the gas-phase reaction RhCp(CO)(NCMe) → RhCp(NCMe) + CO, NCMe: acetonitrile by a collision-limit estimate on CCSD(T)//PBE0-D3(BJ) (remark: not checked against measurements) -> upper-limit estimate of log10(k∞ / s⁻¹) at T = 200 °C -5.6, upper-limit estimate of log10(k∞ / s⁻¹) at T = 300 °C -1.3, upper-limit estimate of log10(k∞ / s⁻¹) at T = 400 °C 1.6
amorphous SiO2 with 4.1 OH per nm², reaction [C2H3O2]* + Hf(OtBu)4 → OtBu* + [C2H3O2]Hf(OtBu)3 (Hf(OtBu)4 = tetrakis(tert-butoxo)hafnium) at a full inhibitor layer of acetic acid (bound by AcOH + OH* → C2H3O2* + H2O; 3.4 per nm²), 1.45 nm² cell, gas at 10 Pa by transition-state theory on rev-vdW-DF2//r2SCAN+rVV10 (remark: not checked against measurements; an unconfirmed saddle; one patch of a glass that a learned potential made; the slab has a lower form; with estimated vibrations) -> decadic logarithm of the rate coefficient in s⁻¹ for reaction out of the adsorbed state at 250 °C 0.9
cleavage of the Si-N bond in SiF3-NHSiH3 (a Si3N4 model cluster) by aqueous F⁻, 3 additional explicit waters, etchant concentration 1 mol/L, associative mechanism, alternative to the lowest-energy path located by LC-ωPBE-D3(BJ)/SMD//B3LYP-D4 (remark: this method missed its lab check; ωB97M-V's Si-N barriers are far below those from measured etch rates) -> free energy of activation ΔG_act (25 °C, max. rise from reactants or any prior minimum) 55.6 kJ mol⁻¹
intermediate in the aqueous cleavage of the Si-Cl bond of SiCl3-Cl by HF2⁻, 3 further explicit waters, etchant at 1 mol/L, associative path; at this point: adduct by ωB97M-V/SMD//B3LYP-D4 -> Wiberg bond order (WBO) of the silicon–chlorine bond to the leaving group 0.80, intrinsic atomic orbital partial charge on the central silicon atom 1.29 e, IAO charge on the leaving Cl -0.38 e, Wiberg bond order of the new Si–F bond 0.48
gas-phase dissociative ionization e⁻ + HfF4(NHMe2) → HfF3(NHMe2)⁺ + F + 2 e⁻ by B2GP-PLYP-D3(BJ)//ωB97X-D3(BJ) (remark: not checked against measurements) -> thermochemical onset at 0 K 12.50 eV
Si-N bond breaking by H2O, with assistance from H3PO4, in the water-solvated Si(CH3)(NH2)2-NHSiH3 cluster model of SiCN, 1 M etchant, 3 more waters treated explicitly, associative channel by r2SCAN-D4/SMD//B3LYP-D4 (remark: this method missed its lab check; probably overstates the barrier, as another protonated group would leave first; ωB97M-V's Si-N barriers are far below those from measured etch rates) -> free energy of activation ΔG_act (25 °C, max. rise from reactants or any prior minimum) 37.3 kJ mol⁻¹, log10 k (Eyring, per bond, k in s⁻¹, 25 °C, 1 M etchant) 6.3
W(110) (clean surface), reaction ZrCp(NMe2)3 → C11H22N3Zr* + H* (by C-H scission; ZrCp(NMe2)3 = (cyclopentadienyl)tris(dimethylamido)zirconium) at a full inhibitor layer of aniline (bound by aniline → C6H6N* + ½ H2; 2.0 per nm²), cell footprint 1.48 nm², gas pressure set to 10 Pa by transition-state theory on rev-vdW-DF2//r2SCAN+rVV10 (remark: not checked against measurements; with estimated vibrations) -> log10(k_−1/s⁻¹) for the reverse step at 250 °C 6.5, log10 of the reaction probability per impingement at T = 250 °C -7.1
interstitial O at the asymmetric 52.2° grain boundary (3 -4 0)/(2 -11 10) (Σ75) in bcc Mo, site ranked 11 of 142 from the most stable by a learned potential, 0.67 solute atoms per nm² by PBEsol (remark: not checked against measurements) -> segregation energy relative to the most stable bulk Mo site (negative = bound) -2.18 eV